Simulation summary

When a Zn atom (neighbours O at 1.90, 1.96, 2.00, 2.14 and 2.46 Å; nearest metal In at 2.90 Å) in amorphous phase of In-Ga-Zn-O with 10:1:1 cation stoichiometry (sample 1, generated by quenching, no defect introduced) is calculated with r2SCAN ΔSCF (remark: not checked against measurements; a learned potential made the glass), the Zn 2p XPS binding energy shift vs. the mean over Zn atoms in the defect-free film is -0.20 eV.
When a surface Ru atom (bonded to 9 Ru, and to C of the adsorbate; 0.1 Å above the adsorbate-free surface's top heavy atom) beside the adsorbed product of the step Ni(CO)4 → Ni(CO)3* + CO* on bare Ru(0001) (coverage 0.99 per nm²) is calculated with r2SCAN ΔSCF on r2SCAN+rVV10 geometries (remark: its lab check passed, but had no case like this; the product may have lower forms), the Ru 3d5/2 XPS peak position on a Fermi-referenced binding-energy scale calibrated with one measured line is 279.92 eV, the Ru 3d5/2 core-level shift with respect to the substrate line is -0.07 eV, the initial-state component of the Ru 3d5/2 binding energy shift with respect to the substrate line is -0.24 eV and the final-state relaxation term in BE(Ru 3d5/2) − BE(substrate Ru 3d5/2) is 0.17 eV.
When the gas-phase reaction ZnHBr⁻ → ZnH⁻ + Br is calculated with ωB97M-V//ωB97X-D3(BJ) (remark: not checked against measurements), the 0 K dissociation energy is 3.54 eV.
When bulk Ge (Fd-3m) containing C_Ge defects at a site fraction of 1.85% (8.1×10²⁰ cm⁻³) (neutral dopants in a periodic supercell, undoped r2SCAN lattice parameters, without SOC, CBM taken at L) is calculated with TASK on r2SCAN geometries (remark: not checked against measurements; the doped cell is a semimetal), the valence-band shift ΔE_v relative to the undoped crystal, aligned at the host cores is -0.020 eV, the Bloch character retained by the valence band edge is 97 %, the atom-projected weight of C at the valence band edge E_V is 1.2 %, the ΔE_CBM (doped minus undoped, host cores aligned) is -0.296 eV, the spectral weight retained by the conduction band edge is 65 % and the atom-projected weight of C at the conduction band edge E_C is 7.4 %.
We ran RPBE//rev-vdW-DF2 on SiH2F2(ads) on Mo(321) (remark: the same calculation in rev-vdW-DF2 missed its lab check on binding energies; some starts fell apart, so it may be short-lived) and found that its harmonic-oscillator adsorption free energy at 10 Pa, 200 °C is -0.19 eV, its harmonic-oscillator adsorption free energy at 10 Pa, 300 °C is 0.06 eV and its harmonic-oscillator adsorption free energy at 10 Pa, 400 °C is 0.31 eV.
When the band of the O-H stretch of weakly hydrogen-bonded OH bonded to Si (one mode per cell) at the reacting site before the step O-H* + Ru(EtCp)(dmpd) → O-Ru(EtCp)* + Hdmpd (dmpd = 2,4-dimethylpentadienyl) on α-cristobalite SiO2(101) with 4.9 single silanols per nm² (1.6 nm² cell) is calculated with r2SCAN+rVV10 (remark: such values missed their lab check in r2SCAN+rVV10; rough for a hydrogen-bonded group), the anharmonic frequency (Morse estimate) is 3500 1/cm.
When HfO2 (Pca2₁) doped with Ce at 12.5% of the cation sublattice ((001) film, +2% biaxial strain, one Hf28Ce4O64 SQS) is calculated with r2SCAN+rVV10, the mean Born dynamical charge of Ce is 5.46 e, the mean Born dynamical charge of Hf is 5.27 e and the mean Born dynamical charge of O is -2.65 e.
We ran DFT-r2SCAN on a Zn atom (neighbours O at 1.96, 2.01, 2.16 and 2.20 Å; H at 1.73 Å; nearest metal Ga at 3.09 Å; 1.73 Å from the defect) at an O vacancy holding one H (charge 0; as H on metal; the missing O was bonded to 1 Ga and 2 Zn; nearest metals Ga at 1.7 Å, Zn at 1.8 Å, Zn at 2.2 Å, Zn at 2.6 Å and Ga at 3.2 Å) in amorphous In-Ga-Zn oxide (In:Ga:Zn = 1:3:6) (remark: not checked against measurements; a learned potential made the glass; the isotropic part lacks core polarization; this form is never the stable one in HSE06) and found that its A_iso(⁶⁷Zn) is 38.7 MHz, its principal ⁶⁷Zn hyperfine coupling constant of smallest magnitude is 33.4 MHz, its intermediate-magnitude ⁶⁷Zn A-tensor principal component is 35.2 MHz and its largest-magnitude principal component of the zinc-67 hyperfine interaction is 47.5 MHz.
When an O atom (bonded to 1 In and 3 Zn; 2.87 Å from the defect) at an O vacancy (charge +2; the missing O was bonded to 1 In and 3 Zn; nearest metals In at 2.1 Å, Zn at 2.3 Å, Zn at 2.7 Å, Zn at 3.1 Å and Zn at 3.2 Å) in indium zinc oxide (amorphous, 1 In per 3 Zn) is calculated with DFT-r2SCAN (remark: such values missed their lab check; a learned potential made the glass), the ¹⁷O QCC (C_Q) is 4.49 MHz and the η (EFG) is 0.61.
We ran rev-vdW-DF2 on the reaction CH3C(CH2)CH2* → tmm* + H* on Si-terminated tetragonal WSi2(112) (tmm: trimethylenemethane) (remark: not checked against measurements) and found that its ΔE_r (each adsorbed species calculated separately) is -0.21 eV.
We ran PBEsol (partly with r2SCAN force constants) + T-matrix and Boltzmann transport on a substitutional Mg impurity at the Sn site (Mg_Sn) in rutile SnO2 (P4_2/mnm, No. 136) (-2 charge state, 1 × 10²⁰ defects per cm³, excluding phonon scattering by free carriers) (remark: the same calculation in r2SCAN missed its lab check on dopants that give free carriers; the defect's scattering is probably a little low) and found that its lattice thermal conductivity perpendicular to the c axis at 300 K is 27.3 W m-1 K-1 and its lattice thermal conductivity along the c axis at 300 K is 37.6 W m-1 K-1.
We ran DFT-HSE06 on a substitutional Co impurity at the B site (Co_B) in cubic BAs (F-43m, No. 216) (remark: this method missed its lab check) and found that its lowest stable net charge is -1 e.
We ran r2SCAN+rVV10 on wurtzite AlN alloyed with Li and Ti at 8.33% and 16.7% of the cation sites, respectively (fully relaxed Al36Ti8Li4N48 supercell, one special quasi-random structure) and found that its mean Z* of N normal to the c axis is -2.64 e and its Z*_33(N), mean, with axis 3 along c is -2.81 e.
When the jump of one solute Hf atom into a neighboring Ir vacancy in Ir (Fm-3m) (2.72 Å jump with fractional vector 0, 0.5, 0.5) is calculated with LAK + a wind-force scattering model (remark: the same calculation in r2SCAN missed its lab check; its sign is often wrong in transition metals), the wind effective charge–resistivity product K for current along the hop direction (negative if the atom is pushed with the electrons) is 79 μΩ-cm.
When an O atom (neighbours Zn at 1.91 Å (which has 3 O), Zn at 1.94 Å (3 O), Zn at 1.95 Å (5 O), Zn at 1.95 Å (4 O); 2.49 Å from the defect) at an O vacancy holding one H (charge -1; as H on metal; the missing O was bonded to 4 Zn; nearest metals Zn at 1.4 Å, Zn at 1.6 Å, Zn at 1.8 Å, Zn at 2.2 Å and Zn at 3.6 Å) in gallium zinc oxide (amorphous, 1 Ga per 5 Zn) is calculated with LAK on r2SCAN geometries (remark: such values missed their lab check; a learned potential made the glass; metals trap two of the electrons, and in HSE06 such forms are almost never as stable as charge +1; the sign means little, as η is near 1), the ¹⁷O QCC (C_Q) is -1.11 MHz and the η (EFG) is 0.94.
When H⁺ ejection from gaseous C2F5CH=CH2 under electron impact (products: CF3CF2CHCH + H⁺ + 2 e⁻) (parent molecule: 3,3,4,4,4-pentafluoro-1-butene) is calculated with PBE0-D3(BJ)//ωB97X-D3(BJ), the thermochemical threshold at 0 K is 18.28 eV.
When an In atom (neighbours O at 2.07, 2.09, 2.13, 2.21 and 2.39 Å; nearest metal In at 3.27 Å; 2.24 Å from the defect) at an O vacancy (charge +1; the missing O was bonded to 4 In; nearest metals In at 1.7 Å, In at 2.2 Å, In at 2.3 Å, In at 2.4 Å and Zn at 3.7 Å) in amorphous In-Ga-Zn oxide (In:Ga:Zn = 5:1:6) is calculated with DFT-r2SCAN (remark: a learned potential made the glass; it may ionize in a larger cell; this form is never the stable one in HSE06), the s-orbital spin population in the atom's PAW sphere is 0.013 electrons, the p-projected spin density integrated over the atomic PAW sphere is 0.003 electrons and the net spin of d character in the atom's projector augmented-wave sphere is 0.001 electrons.
When atomic N adsorbed on Si0.5Ge0.5(100)-(2×1), with one Cl on each dimer atom (coverage of 0.82 nm⁻²) is calculated with r2SCAN+rVV10 (remark: one random arrangement of the alloy; a bond of the surface opens), the closest bonding distance of adsorbate N to surface Si is 1.75 Å.
When the etch step (*Ge)2(*GeH)SiF + HF(g) → (*Ge)(*GeH)SiF2 + *GeH (HF breaking the Si-Ge back bond; Ge in place of three of the site's Si neighbours) on Si(100)-(2×1) slab fully H-capped at the dimers, one H per dimer atom (surface unit cell of 1.18 nm²) is calculated with transition-state theory on r2SCAN+rVV10 (remark: this method missed its lab check on barriers), the common logarithm of the reaction frequency per free site in s⁻¹ at 25 °C, gas supplied at 1 Torr is -14.6, the common logarithm of the reaction frequency per free site in s⁻¹ at 250 °C, gas supplied at 1 Torr is -7.0, the common logarithm of the reaction frequency per free site in s⁻¹ at 600 °C, gas supplied at 1 Torr is -2.9, the log10 of the first-order rate constant in s⁻¹ for reaction of the adsorbed reactant at 25 °C is -10.7, the log10 of the first-order rate constant in s⁻¹ for reaction of the adsorbed reactant at 250 °C is -0.9 and the log10 of the first-order rate constant in s⁻¹ for reaction of the adsorbed reactant at 600 °C is 4.3.
When Bi on Hf's site at the I2 stacking fault on (0001) in Hf (P63/mmc) is calculated with DFT-r2SCAN, the nearest-neighbour distance of Bi at the site closest to the fault plane is 3.178 Å, the nearest-neighbor distance of Bi far from the fault is 3.164 Å and the relaxation volume at a bulk-like site far from the fault plane is 1.3 Å^3.
When a Ga atom (in C2H6Ga; bonded to 2 C, and to As of the surface) of reacted GaMe3 (split into C2H6Ga (on As) and CH3 (on Ga)) on clean GaAs(110) (surface coverage 0.74 nm⁻²) is calculated with PBEsol ΔSCF on r2SCAN+rVV10 geometries (remark: its lab check passed, but had no case like this; other products may be lower), the Ga 2p3/2 core-level shift with respect to the substrate line is 0.52 eV.
We ran B2GP-PLYP-D3(BJ)//ωB97X-D3(BJ) on the gas-phase ion-pair formation e⁻ + CoOBr → CoBr⁺ + O⁻ + e⁻ (remark: not checked against measurements) and found that its thermochemical threshold at 0 K is 11.55 eV.
When gaseous Sn(nPr)Cl3 is calculated with PBE0-D3(BJ), the coordination bond length Sn-C, central atom to ligand is 2.136 Å, the coordination bond length Sn-Cl, central atom to ligand is 2.319 Å, the q(Sn) of the central atom, IAO is 1.25 e and the atoms-in-molecules (AIM) charge of the central Sn atom is 1.89 e.
When an O atom (bonded to 1 In, 2 Ga and 1 Zn at 1.83 to 2.37 Å) in amorphous phase of In-Ga-Zn-O with 2:3:1 cation stoichiometry (sample 1, generated by quenching, no defect introduced) is calculated with DFT-r2SCAN (remark: such values missed their lab check; a learned potential made the glass), the ¹⁷O QCC (C_Q) is 4.16 MHz and the η (EFG) is 0.63.
We ran r2SCAN on r2SCAN+rVV10 geometries on a C atom (bonded to H, 2 C and Hf; one of 5 alike) of intact adsorbed HfCp(NMe2)3 on clean NiAl(110) (surface coverage 1.08 nm⁻²) (remark: the hole is probably overscreened in this small cell; a charge-transfer final state, so the main line may lie higher) and found that its q_Bader(C) with the core hole (hole charge included) is -1.31 e and its Bader electrons gained by the adsorbate upon core-hole creation (overestimates the charge transfer) is 0.66.
We ran rev-vdW-DF2 with spin-orbit coupling on a parallel bilayer of H-MoTe2 in AbA BcB stacking (at +1% biaxial strain, sites lettered from the bottom, anions in capitals) (remark: not checked against measurements) and found that its valence band maximum at the Γ point with respect to the top-surface vacuum level is -4.988 eV, its layer 1 contribution to the VBM (layers counted from the bottom) is 47 %, its layer 2 contribution to the VBM (layers counted from the bottom) is 53 %, its CB edge position (K point) vs. top vacuum level is -4.133 eV, its proportion of the conduction-band-edge state localised in layer 1 from the bottom is 100 % and its proportion of the conduction-band-edge state localised in layer 2 from the bottom is 0.00 %.
We ran ωB97X-D3(BJ) on gaseous TiCl4(NH3) (name: amminetetrachlorotitanium) and found that its min. Ti-Cl distance (centre to ligand) is 2.189 Å, its longest center-to-ligand Ti–Cl distance is 2.204 Å, its distance between Ti and N is 2.273 Å, its smallest angle between two Ti–Cl bonds at the same Ti atom is 98 deg, its largest ∠Cl–Ti–Cl is 118 deg and its minimum bond angle θ(Cl–Ti–N) is 82 deg.
We ran DFT-r2SCAN on an O atom (neighbours Ga at 1.84 Å (which has 3 O), Ga at 1.87 Å (4 O), Zn at 1.94 Å (3 O); 2.91 Å from the defect) at an O vacancy (charge +1; the missing O was bonded to 2 Ga and 2 Zn; nearest metals Ga at 1.9 Å, Zn at 1.9 Å, Zn at 2.5 Å, Zn at 3.0 Å and Ga at 3.1 Å) in gallium zinc oxide (amorphous, 1 Ga per 1 Zn) (remark: a learned potential made the glass; this form is never the stable one in HSE06) and found that its s-orbital spin population in the atom's PAW sphere is 0.010 electrons and its p-projected spin density integrated over the atomic PAW sphere is 0.040 electrons.
We ran DFT (LDA) on polar orthorhombic (Pca21) ZrO2 with Y on 12.5% of the cation sites and W on 6.25% of the cation sites (stress-free, one quasi-random Zr26Y4W2O64 cell, single domain, axis 1 the long one and 3 along the polarization as counted from fluorite) (remark: not checked against measurements) and found that its d33 is -4.1 pm/V, its d31 is -1.8 pm/V, its d32 is -2.9 pm/V, its d15 is -2.4 pm/V, its d24 is 9.6 pm/V and its d33,f piezo coefficient of a clamped thin film (c-axis direction) is -5.66 pm/V.
We ran r2SCAN+rVV10//rev-vdW-DF2 on the splitting of adsorbed SiCl2I into adsorbed SiClI and one chlorine adatom on the silicon-terminated (210) face of TiSi (axis lengths b < c < a) (remark: the same calculation in rev-vdW-DF2 missed its lab check) and found that its reaction barrier measured from the adsorbed reactant is 0.19 eV.
We ran a collision-limit estimate on r2SCAN-D4//PBE0-D3(BJ) on the gas-phase reaction La(triaz)3 → La(triaz)2 + triaz (triaz: 1,3-diisopropyltriazenido) (remark: not checked against measurements; the functionals disagree widely) and found that its log10 of the upper-bound first-order rate constant (s⁻¹) in the high-pressure limit at 200 °C is -22.4, its log10 of the upper-bound first-order rate constant (s⁻¹) in the high-pressure limit at 300 °C is -14.7 and its log10 of the upper-bound first-order rate constant (s⁻¹) in the high-pressure limit at 400 °C is -9.2.
When the gas-phase ion-pair formation e⁻ + Si2H4 → Si2H3⁺ + H⁻ + e⁻ (parent molecule: disilene) is calculated with ωB97M-V//ωB97X-D3(BJ) (remark: not checked against measurements), the thermochemical threshold at 0 K is 9.84 eV.